| formula | space group | method | result |
|---|---|---|---|
| C12H8Cl5NO | No. 2 | r2SCAN+rVV10 | ΔE(VB1–VB2) 0.05 eV |
| Rb2(C6HO4Cl2)2(C6H2O4Cl2)·6H2O | P-1 | r2SCAN+rVV10 | bulk elastic modulus 22 GPa |
| NbNi2Pd | Pmmn | r²SCAN | L* value 81; a* 0.00; CIELAB b* -1; chroma (C*_ab) 1 |
| C8H18F6O6P2S2 | R-3m | HSE | calculated smallest valence-to-conduction band separation at the same k-point 6.85 eV; calculated band gap including spin-orbit coupling 6.82 eV |
| Ni3Ge2 | No. 63 | r²SCAN | R at λ = 450 nm 50 %; R at λ = 550 nm 53 %; R at λ = 633 nm 55 %; R at λ = 650 nm 55 % |
| Mg5Rh6P | No. 71 | r²SCAN | maximum ρλ over the transport axes 19.6 ×10⁻¹⁶ Ω m² |
| Sr2MnN3 | No. 2 | r²SCAN | mean-field critical temperature 568 K; θ_CW -528 K; bandwidth of the spin-wave dispersion 113 meV; max. magnon speed 53 km s⁻¹; lowest magnon velocity 16 km s⁻¹ |
| NbNi7Pt4 | No. 2 | r²SCAN | ω_p 3.69 eV; v_F,rms 2.81 ×10⁵ m/s; bulk resistivity × electron mean free path 12.1 ×10⁻¹⁶ Ω m²; lowest Drude plasma frequency 3.23 eV; Drude plasma energy (maximum over directions) 4.01 eV; ρ_0λ along the best axis 10.5 ×10⁻¹⁶ Ω m² |